Simulation summary

1. C5H9BrI5N5O (P-1): r2SCAN+rVV10 E_f -0.3 eV atom⁻¹
2. NiCu2Au (I4/mmm): r2SCAN E_f 0.0 eV atom⁻¹
3. Ti4TaNi5Sn5 (R3m): r2SCAN E_f -0.5 eV atom⁻¹
4. Pd3CuAu4 (C2/m): r2SCAN E_f -0.1 eV atom⁻¹
5. Cs3Y(PO4)2 (P21): r2SCAN E_f -2.8 eV atom⁻¹
6. Y5RuGe2 (Pnma): r2SCAN E_f -0.7 eV atom⁻¹
7. LaIrGa5 (P4/mmm): r2SCAN E_f -0.6 eV atom⁻¹
8. LaZn2Si2 (P4/nmm): r2SCAN E_f -0.4 eV atom⁻¹
9. TbIrSi (Pnma): r2SCAN E_f -1.1 eV atom⁻¹
10. SrNi (P63/mmc): r2SCAN+rVV10 E_f 0.0 eV atom⁻¹
11. Pd8Au2Te (C2/m): r2SCAN E_f -0.1 eV atom⁻¹
12. Pu2TiF8 (C2/m): r2SCAN+U E_f -3.9 eV atom⁻¹
13. Sc3As2 (P4/m): r2SCAN E_f -1.3 eV atom⁻¹
14. Y(CO3)2 (I-42d): r2SCAN E_f -2.0 eV atom⁻¹
15. NaGdGe2O6 (C2/c): r2SCAN E_f -2.4 eV atom⁻¹
16. ScMnCo2C (P4/mmm): r2SCAN E_f -0.1 eV atom⁻¹
17. SrZn2AlGe (Imm2): r2SCAN E_f -0.4 eV atom⁻¹
18. EuAl4 (I4/mmm): r2SCAN E_f -0.3 eV atom⁻¹
19. V3As2 (C2/m): r2SCAN E_f -0.6 eV atom⁻¹
20. CuIn4 (I4/mmm): r2SCAN E_f 0.0 eV atom⁻¹
21. NbCuSi (P4/nmm): r2SCAN E_f -0.5 eV atom⁻¹
22. VNi4Pd (F-43m): r2SCAN E_f -0.1 eV atom⁻¹
23. Y3Ru2In (P4/mmm): r2SCAN E_f -0.5 eV atom⁻¹
24. MgIr3Ga2 (P4/mmm): r2SCAN E_f -0.5 eV atom⁻¹